A neutral B interstitial defect (B(i)) in C15 Mg2Th (24-site supercell) was studied in HSEsol, where its DOS near E_F (about ±0.4 eV) equals 0.726 states/eV per atom.
Na6H2Cl3F (space group Cm) was studied in DFT-r2SCAN, where its average electron effective mass equals 0.51 m0.
Within DFT-HSE06, a neutral Si vacancy (V(Si)) (site 3 of 5) in MoSi5C6 (space group No. 156) (48 atoms per supercell, pure elements as reference) (remark: doubtful: it includes the strain energy of another functional's geometry) is found to have a defect formation energy of 7.55 eV.
Within DFT-r2SCAN, the (100) face of Rh5Ge3 (space group No. 55) (d_slab = 8.1 Å) is found to have a mean nearest-neighbour (NN) spacing of 2.450 angstrom, a film thickness (nucleus to nucleus) of 6.904 angstrom and a smallest interatomic separation of 2.414 angstrom.
Within DFT-r2SCAN, a neutral N vacancy (V(N)) (site 1 of 4) in Ti4NbCN4 (space group No. 160) (40 atoms per supercell, pure elements as reference) (remark: doubtful) is found to have a defect formation energy of 2.99 eV.
Within DFT-PBEsol, the (10-10) face of Rb2NaP (space group No. 194) (d_slab = 9.1 Å) is found to have a valence band maximum below the vacuum level of 2.23 eV.
Sb substituting for Ti in MgZrTiO5 (space group Cmc21) (1 in 6) was studied in DFT-PBEsol, where its total magnetization of the cell equals 1 μB and its largest local magnetic moment (spin contribution) equals 0.159 μB.
A Ta substitutional on Nb (Ta(Nb)) (site 2 of 2) in Ti2Si3Nb2C7 (space group No. 8) (1-in-6 replacement) was studied in DFT-PBEsol, where its DOS near E_F (about ±0.4 eV) equals 0.295 states/eV per atom.
Within r2SCAN+rVV10, the (110) surface of TiAg2Al (space group P4/mmm) (6.3 Å film) is found to have a spin polarization near E_F of 23.01 % and a largest local magnetic moment (spin contribution) of 1.427 μB.
Within HSE12s, the (11-20) face of Zr2InN (space group No. 166) (d_slab = 4.9 Å) (remark: doubtful: it includes the strain energy of another functional's geometry) is found to have a surface energy σ of 1.67 J/m^2.
Ni4CuAg (space group P-1) was studied in DFT-PBEsol, where its volume per atom equals 11.6 Å³ per atom.
Within r2SCAN+SOC, Ti4Nb3Pt2 (space group No. 164) is found to have a volume per atom of 16.2 Å³ per atom.
A (100) film of CaFeNiAs2 (about 8 Å thick, with Sb for the outermost As) was studied in PBEsol+DMFT, where its maximum PM-phase persistent d-shell moment equals 2.077 μB and its maximum equal-time d-shell moment equals 2.395 μB.
A Sn substitutional on vanadium (Sn(V)) in palmierite-type strontium orthovanadate (12.5% Sn doping) was studied in r2SCAN+rVV10, where its total magnetization of the cell equals 1 μB.
MnNi4Ge6 (space group I-42m) was studied in DFT-HSE06 (remark: doubtful: it includes the strain energy of another functional's geometry), where its E_form equals -0.16 eV per atom.
Pd5SnAs2 (space group No. 71) was studied in DFT (LDA) (remark: doubtful: it includes the strain energy of another functional's geometry), where its E_form equals -0.39 eV per atom.
The (100) surface of Cu5Al2Si (space group I4/mmm) (7.5 Å film) was studied in DFT-PBEsol (remark: doubtful: the cells may differ in a second way, such as a distortion that only some of them made, so their differences needn't come from the stated change), where its DOS near E_F (about ±0.2 eV) equals 0.280 states/eV per atom.
AuAg4 (space group No. 166) was studied in EAM (force field), where its polycrystalline shear modulus in the Voigt-Reuss-Hill approximation equals 31.48 GPa, its Hill Young's modulus E_H equals 86.20 GPa, its elastic stiffness constant C11 equals 168.2 GPa, its elastic stiffness constant C12 equals 91.27 GPa, its elastic stiffness constant C13 equals 75.54 GPa and its elastic stiffness constant C33 equals 167.8 GPa.
Within r2SCAN+rVV10+SOC, the (100) surface of BaIr2As2 (space group I4/mmm) (8.1 Å film) is found to have a workfunction of 3.62 eV.
A neutral Ca interstitial (Ca(i)) in CaMg2PAs (space group No. 156) (30-site supercell) was studied in DFT-r2SCAN, where its maximum change in position of a host atom equals 0.243 angstrom.
The (110) face of La4AgIn (space group No. 123) (d_slab = 11.1 Å) was studied in HSEsol, where its DOS near E_F (about ±0.2 eV) equals 0.878 states/eV per atom.
Within SevenNet-0 (machine-learned potential), Y6GeTe3Se2 (space group No. 12) is found to have a softest optical mode frequency at q = 0 (negative if unstable) of 29.72 cm-1.
A Mg substitutional on Si (Mg(Si)) in davemaoite (calcium metasilicate) (space group No. 221) (1-in-8 replacement) was studied in DFT-r2SCAN (remark: doubtful: the cell's symmetry or starting geometry may have kept it from a lower structure), where its calculated energy separation between the highest filled and lowest empty states equals 0.000 eV.
Y7ScSi8 (space group No. 12) (dopants close together) was studied in SevenNet-l3i5 (machine-learned potential), where its E_int of the pair (< 0 for attraction) equals -0.028 eV.